compound, space group, system, functional, remark, isotropic ¹³C hyperfine coupling constant [MHz], "dipolar part of the ¹³C hyperfine interaction, (A∥ − A_iso)/2 [MHz]", Voronoi spin population of the atom [electrons]
C, Fd-3m, "Be on C's site next to interstitial H, charge 0, spin 1/2, about Cs symmetry, nucleus: C with 4 C at 1.53 to 1.55 Å, 2.42 Å from the atom with the most spin, mean of 2 alike", DD-PBE0 on HSE06 geometries, probably depends on the cell's size, 12.6, 4.80, 0.033
4H-SiC, P63mc, "Mg on Si's site next to interstitial C, 4H polytype, charge -1, spin 1/2, on the quasi-cubic site of Si, about Cs symmetry, nucleus: C with 4 Si at 1.86 to 1.90 Å, 3.03 Å from the atom with the most spin, mean of 2 alike", DD-PBE0 on HSE06 geometries, -, 11.4, 1.85, 0.017